Calculated properties

zinc-blende BN, antisite B on the N sublattice (B_N), charge +1, spin 1/2, about Cs symmetry, nucleus: B with 3 N at 1.52 to 1.58 Å and 1 B at 1.61 Å, 1.61 Å from the atom with the most spin, mean of 2 alike by hybrid DFT (HSE06) (remark: the ground state is unsure; in a test radical the isotropic part was over 25% off the all-electron value) → a_iso(¹¹B) 9.57 MHz, ¹¹B anisotropic hyperfine constant b (A∥ = a + 2b) 6.16 MHz